BeB2(0 1 0) surface in Cmcm | r2SCAN+rVV10 | surface energy σ: 1.51 J/m^2
Zn16PoS15(1 1 0) surface in I-43m | DFT-r2SCAN | surface energy σ: 0.46 J/m^2
Y2MgIr2 in Immm, (001) surface | DFT-r2SCAN | surface energy σ: 1.38 J/m^2
NbSi31(2 1 1) surface in I-43m | DFT-r2SCAN | surface energy σ: 1.42 J/m^2
ScAuSi(0001) surface in P-6m2 | DFT-r2SCAN | surface energy σ: 1.40 J/m^2
SrIr2Ge2 in I4/mmm, (001) surface, another cut | r2SCAN+rVV10 | surface energy σ: 1.23 J/m^2
CaCo2Si2 in I4/mmm, (001) surface, no spin | r2SCAN+rVV10 | surface energy σ: 1.61 J/m^2
inverse perovskite Ba3PbO(1 1 0) surface | r2SCAN+rVV10 | surface energy σ: 0.64 J/m^2